Calculated properties

Crystal; Space group; Case; Theory; Remark; Result
an extra Nb atom in amorphous Ru72B28; -; relaxed from the largest voids, mean over sites; PBEsol on r2SCAN geometries; "not checked against measurements; a learned potential made the glass"; solution energy (against bulk Nb) -0.30 eV
Mo2N; I41/amd; Pd on Mo's site; PBEsol on r2SCAN geometries; "not checked against measurements; the host's order may not be its lowest; the perfect host can distort, which makes this less sure; may not be converged with the cell's size"; solution energy (against bulk Pd and bulk Mo) 0.86 eV
orthorhombic iridium silicide (IrSi); Pnma; point defect Ni_Si, chemical-potential range limited by precipitation of the pure elements or by vacancies forming spontaneously, without other compounds as competing phases; RPBE on r2SCAN geometries; not checked against measurements; "solution energy (Ir-rich, Ni from bulk Ni) 1.27 eV; solution energy (Si-rich, Ni from bulk Ni) 2.60 eV"
cubic CoAl intermetallic; Pm-3m; Br at a vacancy trap on the Al sublattice, Br coordinated by 8 Co and 6 Al, vacancy formation energy included, Br from HBr releasing H2, removed Al referenced to elemental Al; RPBE on rescaled r2SCAN geometries; "not checked against measurements; run without spin, though r2SCAN would give the crystal moments"; "solution energy (without zero-point energy) 5.99 eV; solution energy (with zero-point energy from r2SCAN) 5.99 eV"
Ti3SiC2; P63/mmc; Na on Ti's site, the lowest of the inequivalent sites; r²SCAN; not checked against measurements; solution energy (against bulk Na and bulk Ti) 4.50 eV
molybdenum interstitial in amorphous Y2Si2O7; -; in charge state +3, E_F = (E_VBM + E_CBM)/2, averaged over the most favourable site per cell; r2SCAN+rVV10 on r2SCAN geometries; "not checked against measurements; a learned potential made the glass"; "solution energy (against bulk Mo) 2.19 eV; solution energy (against a free Mo atom) -3.80 eV"
ZrSi2; Cmcm; P trapped at a vacancy of Si, the lowest of the inequivalent Si sites, P next to 2 Si and 6 Zr, including the vacancy's formation, P taken from PH3 with release of H2, removed Si referred to the pure element; RPBE on rescaled r2SCAN geometries; not checked against measurements; "solution energy (without zero-point energy) 0.17 eV; solution energy (with zero-point energy from r2SCAN) -0.01 eV"
cubic zirconium nitride (ZrN); Fm-3m; point defect Be_Zr, chemical-potential range limited by precipitation of the pure elements or by vacancies forming spontaneously, without other compounds as competing phases; RPBE on r2SCAN geometries; not checked against measurements; "solution energy (Zr-rich, Be from bulk Be) 2.29 eV; solution energy (N-rich, Be from bulk Be) 0.32 eV"
iridium interstitial in amorphous MgAl2O4; -; for q = 0, averaged over cells with only the lowest-energy site of each counted; DD-PBE0 on r2SCAN geometries; "not checked against measurements; a learned potential made the glass"; solution energy (against a free Ir atom) -1.77 eV
Ta; P42/mnm; Fe on Ta's site, the lowest of the inequivalent sites; PBEsol on r2SCAN geometries; not checked against measurements; solution energy (against bulk Fe) -0.22 eV
NbC; Fm-3m; B trapped at a vacancy of Nb, B next to 3 C, including the vacancy's formation, B taken from B2H6 with release of H2, removed Nb referred to the pure element; r²SCAN; "not checked against measurements; the defect's cell may have distorted, which slightly raises its energy"; "solution energy (without zero-point energy) 4.67 eV; solution energy (with zero-point energy) 4.34 eV"
hexagonal niobium silicide (NbSi2); P6_222; vanadium substitutional on niobium, chemical-potential range limited by precipitation of the pure elements or by vacancies forming spontaneously, without other compounds as competing phases; PBEsol on r2SCAN geometries; not checked against measurements; "solution energy (Nb-rich, V from bulk V) 0.47 eV; solution energy (Si-rich, V from bulk V) -1.51 eV"
single Y interstitial in silicon-rich amorphous SiN:H with 13% H content; -; in charge state +3, E_F = (E_VBM + E_CBM)/2, averaged over the most favourable site per cell; DD-PBE0 on r2SCAN geometries; "not checked against measurements; the glass is a bond-switching model"; solution energy (against a free Y atom) -2.89 eV
cubic molybdenum silicide (Mo3Si); Pm-3n; point defect Sn_Mo, chemical-potential range limited by precipitation of the pure elements or by vacancies forming spontaneously, without other compounds as competing phases; RPBE on r2SCAN geometries; not checked against measurements; "solution energy (Mo-rich, Sn from bulk Sn) 3.22 eV; solution energy (Si-rich, Sn from bulk Sn) 2.81 eV"
molybdenum interstitial in amorphous Na2Si2O5; -; in charge state +3, E_F = (E_VBM + E_CBM)/2, averaged over the most favourable site per cell; HSE06 on r2SCAN geometries; "not checked against measurements; a learned potential made the glass"; solution energy (against a free Mo atom) -3.57 eV
AuAl2; Fm-3m; Pd on Al's site, rich limits set by the pure elements or spontaneous vacancies, ignoring other compounds; optB86b-vdW on r2SCAN geometries; not checked against measurements; "solution energy (Au-rich, Pd from bulk Pd) -0.23 eV; solution energy (Al-rich, Pd from bulk Pd) 0.44 eV"